Calculated properties

A Li_In center in cubic indium(III) phosphide [F4̄3m] (charge -2, Td symmetry, local vibrational mode: the 2nd highest of 3, mostly of atoms other than the defect's Li, in a phonon gap) was studied in r2SCAN meta-GGA, where its share of the mode's kinetic energy (on a P 2.46 Å from the defect's Li) equals 0.20, its share of the mode's kinetic energy (on a P 2.45 Å from the defect's Li, the highest in share of 3 such) equals 0.19, its share of the mode's kinetic energy (on a P 2.45 Å from the defect's Li, the 2nd highest in share of 3 such) equals 0.19 and its share of the mode's kinetic energy (on a P 2.45 Å from the defect's Li, the 3rd highest in share of 3 such) equals 0.18.
Within r2SCAN meta-GGA, B_Si–B_Si in 4H-silicon carbide [P6₃mc] (4H polytype, charge 0, C1 symmetry, local vibrational mode: the 4th highest of 4, mostly of atoms other than the defect's B and B, in a phonon gap) is found to have a share of the mode's kinetic energy (on a C 1.64 Å from the defect's B, the higher in share of 2 such) of 0.35, a share of the mode's kinetic energy (on a C 1.64 Å from the defect's B, the lower in share of 2 such) of 0.27 and a share of the mode's kinetic energy (on the defect's B with the longer distance to its nearest C) of 0.07.
C on As's site next to a vacancy of B in cubic BAs [F-43m] (charge 0, C3v symmetry, local vibrational mode: the 5th highest of 5, 2-fold degenerate, in a phonon gap) was studied in r2SCAN meta-GGA (remark: another spin is lower in r2SCAN), where its share of the mode's kinetic energy (on the defect's C) equals 0.32, its share of the mode's kinetic energy (on a B 1.62 Å from the defect's C, the highest in share of 3 such) equals 0.17, its share of the mode's kinetic energy (on a B 1.62 Å from the defect's C, the 2nd highest in share of 3 such) equals 0.17 and its share of the mode's kinetic energy (on a B 1.62 Å from the defect's C, the 3rd highest in share of 3 such) equals 0.17.
Within r2SCAN meta-GGA, C_S–W_Mo in molybdenite (molybdenum disulphide) [P6₃/mmc] (2H polytype, at the measured lattice, charge 0, Cs symmetry, local vibrational mode: the 2nd highest of 3) is found to have a share of the mode's kinetic energy (on the defect's C) of 0.93, a share of the mode's kinetic energy (on a Mo 2.02 Å from the defect's C, the higher in share of 2 such) of 0.03, a share of the mode's kinetic energy (on a Mo 2.02 Å from the defect's C, the lower in share of 2 such) of 0.02 and an angle of the motion from the c axis (for the defect's C) of 86 degrees.
Within r2SCAN meta-GGA, Li_Zn–Si_Zn in wurtzite zinc(II) oxide [P6₃mc] (charge +1, Cs symmetry, local vibrational mode: the highest of 8 found about its light atoms, mainly a stretch of O-Si) (remark: further local modes may be missing) is found to have a share of the mode's kinetic energy (on an O 1.64 Å from the defect's Si) of 0.50, a share of the mode's kinetic energy (on the defect's Si) of 0.43, a share of the mode's kinetic energy (on an O 1.66 Å from the defect's Si) of 0.04 and an angle of the motion from the c axis (for the defect's Si) of 11 degrees.
As on Ge's site next to Si on Ge's site in rutile GeO2 [P42/mnm] (charge -1, C2v symmetry, local vibrational mode: the only one, in a phonon gap) was studied in r2SCAN meta-GGA (remark: may lie within the host's longitudinal optical band), where its share of the mode's kinetic energy (on a nearby As) equals 0.03.
Within r2SCAN meta-GGA, Nb_Zr–Si_Zr in monoclinic zirconium dioxide (charge 0, C1 symmetry, local vibrational mode: the 2nd highest of 2, mainly a stretch of O-Si) is found to have a share of the mode's kinetic energy (on an O 1.65 Å from the defect's Si) of 0.64, a share of the mode's kinetic energy (on the defect's Si) of 0.26 and a share of the mode's kinetic energy (on an O 1.72 Å from the defect's Si) of 0.04.
Within r2SCAN meta-GGA, Al_Ga–Beᵢ in wurtzite gallium(III) nitride [P6₃mc] (charge +2, Cs symmetry, local vibrational mode: the 8th highest of 10 found about its light atoms, in a phonon gap) (remark: further local modes may be missing) is found to have a share of the mode's kinetic energy (on an N 1.68 Å from the defect's Be) of 0.03, a share of the mode's kinetic energy (on an N 1.67 Å from the defect's Be) of 0.03 and an angle of the motion from the c axis (for the defect's Al) of 28 degrees.